DFT results

Fe on the Sn site (FeSn) in rutile SnO2 (charge +1, spin 3/2, about D2h symmetry, nucleus: Sn with 6 O at 2.06 to 2.09 Å, 5.86 Å from the atom with the most spin, mean of 4 alike) was studied in HSE06 (remark: the ground state is unsure; the isotropic part lacks core polarization), where its smallest-magnitude ¹¹⁹Sn A-tensor principal component equals -1.98 MHz, its intermediate-magnitude principal value of the ¹¹⁹Sn hyperfine tensor equals -2.03 MHz and its largest-magnitude ¹¹⁹Sn A-tensor principal component equals -3.05 MHz.